Simulation summary

We ran mBEEF on Cu2CrSe4 (space group Ama2) (remark: doubtful: it includes the strain energy of another functional's geometry) and found that its E_f is -0.09 eV/atom.
When W4GaGeC2 (space group P-6m2) is calculated with GGA-PBEsol, the E_f is 0.04 eV/atom.
We ran r²SCAN-L on MgHg3Se3Te (space group Amm2) and found that its E_f is -0.43 eV/atom.
When Sr4PbS5 (space group I4/m) is calculated with GGA-PBEsol, the E_f is -1.88 eV/atom.
When B4PAsSb2 (space group Amm2) is calculated with RPA@r²SCAN, the E_f is 0.06 eV/atom.
When YLuNi2In4 (space group Amm2) is calculated with r2SCAN meta-GGA, the E_f is -0.51 eV/atom.
We ran DFT-LDA on manganese mononitride (space group I4/mmm) (remark: doubtful: it includes the strain energy of another functional's geometry) and found that its E_f is -0.37 eV/atom.
We ran HSE06 hybrid DFT on Pb3SnS3Te (space group Amm2) (remark: doubtful: it includes the strain energy of another functional's geometry) and found that its E_f is -0.44 eV/atom.
We ran GGA-PBEsol on Ta3Co7MoAl (space group P3m1) and found that its E_f is -0.26 eV/atom.
We ran DFT-LDA on NbMo3Se5Te3 (space group P3m1) (remark: doubtful: it includes the strain energy of another functional's geometry) and found that its E_f is -0.55 eV/atom.
When VHfS4 (space group I-4) (spins ferromagnetic) is calculated with WC (remark: doubtful: it includes the strain energy of another functional's geometry), the E_f is -0.85 eV/atom.
We ran PBEsol+SOC on magnesium polonide (space group F-43m) and found that its E_f is -0.44 eV/atom.
When Pd3TeSSe4 (space group P3m1) is calculated with DFT-LDA (remark: doubtful: it includes the strain energy of another functional's geometry), the E_f is -0.33 eV/atom.
When SiGe (space group R3m) is calculated with rSCAN (remark: doubtful: it includes the strain energy of another functional's geometry), the E_f is 0.01 eV/atom.
We ran GGA-PBEsol on Sc3O (space group P63/mcm) and found that its E_f is -1.53 eV/atom.
We ran r²SCAN+rVV10 on Fe6InGe (space group P4/mmm) (remark: doubtful: it includes the strain energy of another functional's geometry) and found that its E_f is 0.02 eV/atom.
We ran GGA-PBEsol on BaCoSn3 (space group I4mm) and found that its E_f is -0.46 eV/atom.
We ran SevenNet-0 (machine-learned potential) on Ti4C3O (space group R-3m) and found that its E_f is -1.38 eV/atom.
We ran DFT-LDA on Ta5Ag3 (space group C2/m) (remark: doubtful: it includes the strain energy of another functional's geometry) and found that its E_f is 0.38 eV/atom.
We ran GGA-PBEsol on RbCdCO3F (space group P-6m2) and found that its E_f is -1.76 eV/atom.
When AgCuIn (space group P-6m2) is calculated with DFT-LDA (remark: doubtful: it includes the strain energy of another functional's geometry), the E_f is 0.08 eV/atom.
When In5GaP3Sb3 (space group P3m1) is calculated with WC (remark: doubtful: it includes the strain energy of another functional's geometry), the E_f is -0.11 eV/atom.
We ran GGA-PBEsol on SnHg3S4 (space group P-43m) and found that its E_f is -0.15 eV/atom.
When Ti2MnPd2CoAl2 (space group P-4m2) is calculated with HSE06 hybrid DFT (remark: doubtful), the E_f is -0.57 eV/atom.